## tetragonal Au3Ni in P4/mmm, #123
r2SCAN results
G: 32.9 GPa
Young's modulus E: 92.5 GPa
negative ratio of transverse to axial strain: 0.40
ρ: 17.2 g/cm³
incompressibility K: 162 GPa
A_U: 3.3

## Sc4TiN4 in I4/m
r2SCAN results
Sc 3d PDOS at E_F (states/eV/Sc atom): 0.38
Ti 3d PDOS at E_F (states/eV/Ti atom): 1.24
N 2p PDOS at E_F (states/eV/N atom): 0.049